First-principles data

DFT (PBEsol) predicts that TlLiNaPO$_4$ (I$\bar{4}$, #82) has a conduction-band effective mass of 0.68 mₑ.
HSE06 hybrid DFT gives V$_9$O$_{17}$ (P$\bar{1}$, #2) (+1.5% biaxial strain in the (001) plane) (remark: doubtful: the cells may differ in a second way, such as a distortion that only some of them made, so their differences needn't come from the stated change) a calculated band gap of 0.77 eV.
r2SCAN meta-GGA predicts that Cr$_2$Sc$_2$CSi$_2$ (C2/m, #12) has an electronic density of states near the Fermi level (within about 0.2 eV) of 0.343 states/eV per atom.
MACE-MPA-0 (machine-learned potential) predicts that Hf$_2$LaNaO$_6$ (P4/mmm, #123) has a formation enthalpy of -3.42 eV per atom.
HSE06 hybrid DFT gives HfRb$_4$Se$_4$ (I$\bar{4}$2m, #121) a calculated direct band gap of 3.105 eV.
vdW-DF-C09 predicts that rock-salt InAs (at 1 GPa) has a bulk modulus K of 72 GPa. Experiment gives InAs (6-coordinate, Fm-3m) a bulk modulus of 40.6 GPa (high-pressure phase).
r2SCAN meta-GGA gives Al$_5$Ga$_2$P$_7$ (R3m, #160) (-2% uniaxial strain along [11-20]) a harmonic average of the effective mass of holes over crystal directions of 0.356 mₑ, a strain energy per atom of 3.791 meV per atom and a uniaxial stress (tension positive) of -2.951 GPa.
PET-MAD-S 1.6 (machine-learned potential) predicts that AgRu$_5$MoW (Amm2, #38) has a bulk modulus K of 249 GPa.
DFT (PBEsol) gives GaCoRuZr (P$\bar{4}$2m, #111) an electronic density of states near the Fermi level (within about 0.4 eV) of 0.381 states/eV per atom, a degree of spin polarisation around E$_F$ of 1.24 % and a relative energy vs. F$\bar{4}$3m ordering of -2.851 meV per atom.
DFT (PBEsol) predicts that Al$_8$Ni$_2$Co (P$\bar{1}$, #2) (remark: doubtful: it relaxed to a cell whose proportions differ from the given one's by over 8%) has an atomic volume of 14.8 Å³ per atom.
SevenNet-0+D3(BJ) (machine-learned potential) predicts that C$_6$H$_6$Ga$_2$F$_2$O$_4$ (P$\bar{1}$, #2) has a bulk modulus K of 22 GPa.
r2SCAN meta-GGA gives Mn$_2$WVTa$_4$ (P4/mmm, #123) (+1% biaxial strain in the (001) plane) an ε$_{zz}$ (z normal to the (001) plane) of -0.816 %.
r2SCAN meta-GGA predicts that Ba4Zn6TlGaSn8 (I-42m) has an a-axis length of 6.885 Å, a unit cell dimension c of 22.44 Å, a density ρ of 6.760 g/cm^3 and a mean NN distance of 2.932 Å.
r2SCAN+rVV10 gives Fe$_2$Sb$_3$ (R$\bar{3}$c, #167) (-0.75% biaxial strain in the (0001) plane) an electronic density of states near the Fermi level (within about 0.2 eV) of 0.678 states/eV per atom, a degree of spin polarisation around E$_F$ of -26.67 % and a maximum spin magnetic moment on a single atom of 2.390 μ_B.
r2SCAN meta-GGA gives CdLi$_2$SiS$_2$Se$_2$ (Cc, #9) (-0.75% biaxial strain in the (001) plane) a conduction-band effective mass of 0.24 mₑ.
BEEF-vdW predicts that Pb$_3$NiBa (I4mm, #107) has a formation enthalpy of -0.27 eV per atom.